When an oxygen–magnesium divacancy in magnesia (MgO) (charge -1, spin 1/2, about C4v symmetry, nucleus: Mg with 5 O at 2.02 to 2.14 Å, 3.12 Å from the atom with the most spin, mean of 4 alike) is calculated with PBEsol on HSE06 geometries, the quadrupole coupling eQVzz/h of ²⁵Mg is 7.37 MHz and the net spin on the atom (in its Voronoi cell) is 0.136 electrons. When Mg on Ga's site next to a vacancy of N in wurtzite GaN in P63mc (charge +1, spin 1/2, about Cs symmetry, nucleus: Mg with 3 N at 1.99 to 2.01 Å, part of the defect, 3.44 Å from the atom with the most spin) is calculated with HSE (remark: this charge is never the stable one), the quadrupole coupling eQVzz/h of ²⁵Mg is 26.4 MHz, the field-gradient asymmetry η is 0.09, the net spin on the atom (in its Voronoi cell) is 0.120 electrons, the net s spin on the atom (in its PAW sphere) is 0.002 electrons, the net p spin on the atom (in its PAW sphere) is 0.007 electrons and the net d spin on the atom (in its PAW sphere) is 0.002 electrons. When a complex of phosphorus substituting for silicon and magnesium substituting for silicon in α-quartz silicon dioxide in #154 (charge 0, spin 1/2, about C1 symmetry, nucleus: Mg with 4 O at 1.83 to 1.99 Å, part of the defect, 1.99 Å from the atom with the most spin) is calculated with HSE (remark: HSE06, which gave the structure, may spread the hole too far), the quadrupole coupling eQVzz/h of ²⁵Mg is -15.8 MHz, the field-gradient asymmetry η is 0.84, the net spin on the atom (in its Voronoi cell) is -0.008 electrons, the net s spin on the atom (in its PAW sphere) is -0.001 electrons, the net p spin on the atom (in its PAW sphere) is -0.002 electrons and the net d spin on the atom (in its PAW sphere) is -0.001 electrons. We ran DD-PBE0 on HSE06 geometries on a complex of a carbon vacancy defect and magnesium substituting for silicon in 4H-silicon carbide (4H polytype, charge -1, spin 1/2, on the hexagonal site of C and the quasi-cubic site of Si, about Cs symmetry, nucleus: Mg with 3 C at 2.09 to 2.12 Å, part of the defect, 3.0 Å from the atom with the most spin) and found that its quadrupole coupling eQVzz/h of ²⁵Mg is 16.7 MHz and its net spin on the atom (in its Voronoi cell) is 0.033 electrons. When a complex of an oxygen vacancy defect and magnesium substituting for gallium in beta-gallium(III) oxide in #12 (charge 0, spin 1/2, on the O site with 3 Ga at a mean 1.91 Å and the Ga site with 6 O at a mean 2.00 Å, about C1 symmetry, nucleus: Mg with 5 O at 1.96 to 2.11 Å, part of the defect, 3.45 Å from the atom with the most spin) is calculated with r²SCAN on HSE06 geometries (remark: this charge is never the stable one), the quadrupole coupling eQVzz/h of ²⁵Mg is 12.9 MHz and the net spin on the atom (in its Voronoi cell) is 0.052 electrons. When Mg on Si's site next to O on N's site in β-Si3N4 in P63/m (charge 0, spin 1/2, on the N site with 3 Si at a mean 1.74 Å, about C1 symmetry, nucleus: Mg with 3 N at 1.91 to 2.00 Å and 1 O at 1.96 Å, part of the defect, 2.0 Å from the atom with the most spin) is calculated with r²SCAN on HSE06 geometries (remark: the sign means little, as η is near 1), the quadrupole coupling eQVzz/h of ²⁵Mg is -9.33 MHz. We ran PBEsol on HSE06 geometries on Mg on Zn's site next to a vacancy of Zn in wurtzite ZnO in P63mc (charge -1, spin 1/2, about Cs symmetry, nucleus: Mg with 4 O at 1.88 to 1.98 Å, part of the defect, 3.36 Å from the atom with the most spin) and found that its quadrupole coupling eQVzz/h of ²⁵Mg is -6.25 MHz and its net spin on the atom (in its Voronoi cell) is 0.000 electrons.